InPd₆As (space group P4/mmm, tetragonal) by DFT-r2SCAN => states at the Fermi level 0.29 per eV per atom
Pt₆NiSc (space group P4/mmm, tetragonal) by r2SCAN+SOC => orbital moments (spins along b, Ni) 0.048 μB, orbital moments (spins along a, Ni) 0.066 μB
AlNSBr₃ (space group P2₁/c, monoclinic) by r2SCAN+rVV10 => field gradient Vzz (Al) 1.53 ×10²¹ V/m², field gradient's asymmetry (Al) 0.72, quadrupole coupling size (Al) 5.41 MHz, highest NQR line (Al) 1.50 MHz, field gradient Vzz (N) 5.41 ×10²¹ V/m², field gradient's asymmetry (N) 0.14
Pb₃CaCl₄F₄ (space group P4mm, tetragonal) by r2SCAN shifted to the HSE06 gap => refractive index at long wavelengths 1.99, electronic permittivity 3.96, refractive index at 589 nm 2.04, birefringence at long wavelengths 0.081, birefringence at 589 nm 0.091, Abbe number 29
CrTl₄I₆ (space group Cccm, orthorhombic) by r2SCAN+U+rVV10 => mean Bader charge (Tl) 0.60 e, mean Bader charge (Cr) 1.12 e, mean Bader charge (I) -0.58 e
UScBr₆ (space group C2/m, monoclinic) by r2SCAN+rVV10 shifted to the HSE06 gap => refractive index at long wavelengths 2.02, electronic permittivity 4.07, refractive index at 589 nm 2.31, birefringence at long wavelengths 0.172, birefringence at 589 nm 0.681, onset of direct absorption at 1 per μm 1.94 eV
Ga₂Au₄La₃ (space group C2/m, monoclinic) by DFT-r2SCAN => electrons per atom (filled shells, Ga 4s) 1.3, band centre from the Fermi level (filled shells, Ga 4s) -6.37 eV, electrons per atom (filled shells, Ga 4p) 2.3, band centre from the Fermi level (filled shells, Ga 4p) -2.33 eV
Pt₈Y₂Sb (space group Amm2, orthorhombic) by DFT-r2SCAN => mean Bader basin volume (Y) 15.3 Å³, mean Bader basin volume (Pt) 20.1 Å³, mean Bader basin volume (Sb) 20.6 Å³
Cs2RbMgH5 (space group Immm) by r2SCAN shifted to the HSE06 gap => onset of direct absorption at 1 per μm 3.53 eV, calculated onset above band gap 0.44 eV, onset of direct absorption at 10 per μm 4.45 eV, direct absorption at 589 nm 0.00 per μm, efficiency of an ideal solar cell 0.5 μm thick by direct absorption 0.9 %
potassium red bronze (Mo₃KO₉) by r2SCAN+U => mean Bader basin volume (K) 19.9 Å³, mean Bader basin volume (Mo) 9.4 Å³, mean Bader basin volume (O) 14.6 Å³
SrMgPd2Ga (space group I-4m2) by DFT-r2SCAN => energy of formation -0.7 eV/atom
U₂La₂O₇ (space group Fd-3m, cubic) by r2SCAN+U => calculated least direct gap 0.28 eV, calculated band gap with spin-orbit coupling 0.00 eV
ZnIrCa (space group C2/m, monoclinic) by DFT-r2SCAN => volume 21 Å³/atom
CaCsI₂Cl (space group P4/mmm, tetragonal) by r2SCAN+rVV10 => electron density of states mass 0.72 m_e, effective density of conduction states at 300 K 1.5e+19 per cm³, distance to the next conduction band 0.36 eV, hole mass 1.2 m_e, hole density of states mass 1.9 m_e, effective density of valence states at 300 K 6.5e+19 per cm³
Zr6MnBi2 (space group P-62m) by DFT-r2SCAN => log moment slope with log volume 1.54, hydrostatic bulk modulus 96.1 GPa
Zn₅Ir₅Y₂ (space group Pmmm, orthorhombic) by DFT-r2SCAN => colour CIELAB (L*) 81, colour CIELAB (a*) 1, colour CIELAB (b*) 5, colour CIELAB (C*) 5
MgAg2Sb (space group P4/mmm) by DFT-r2SCAN => mean interband ε2 from 800 to 2500 nm 8.8
CeNa₂GeSe₄ (space group P2/m, monoclinic) by r2SCAN+rVV10 => energy of formation -1.3 eV/atom
OsCeSi (space group P4/nmm, tetragonal) by DFT-r2SCAN => mean Bader charge (Ce) 1.26 e, mean Bader charge (Os) -1.33 e, mean Bader charge (Si) 0.07 e
Bi₂ZrCa (space group R-3m, rhombohedral) by r2SCAN+rVV10 => volume 30 Å³/atom
In₅RhPa (space group P4/mmm, tetragonal) by DFT-r2SCAN => energy of formation -0.4 eV/atom
ZrMnTe₃ (space group P2₁/m, monoclinic) by r2SCAN+SOC => magnetic anisotropy constant 0.22 MJ/m³, magnetic anisotropy energy 0.18 meV per magnetic atom
C₁₉H₁₁BrN₂O₃ (space group P-1, triclinic) by r2SCAN+rVV10 => mean Bader basin volume (C) 9.8 Å³, mean Bader basin volume (H) 5.6 Å³, mean Bader basin volume (O) 14.9 Å³, mean Bader basin volume (N) 20.1 Å³, mean Bader basin volume (Br) 38.6 Å³
Sn₂In₃CoSc₃ (space group P-62m, hexagonal) by DFT-r2SCAN (remark: metallic, and in good metals electrons carry most of the heat) => bulk over shear modulus 1.70, longitudinal sound speed 4.47 km/s, transverse sound speed 2.57 km/s, mean sound speed 2.85 km/s, Debye temperature 305 K, minimum lattice thermal conductivity 0.69 W/(m K)